We ran r2SCAN+rVV10 on fcc Pd(111)/monoclinic NbSb2(10-1) and found that its ideal work of separation (W_sep) is 2.57 J m⁻², its shortest film–substrate distance is 2.46 Å and its junction contact potential is 0.483 eV.

We ran r2SCAN+rVV10 on orthorhombic Na2S5(110)/tetragonal BaTiO3(110) and found that its ideal work of separation (W_sep) is 0.593 J m⁻², its shortest film–substrate distance is 2.30 Å and its dipole potential step across the interface is -0.347 eV.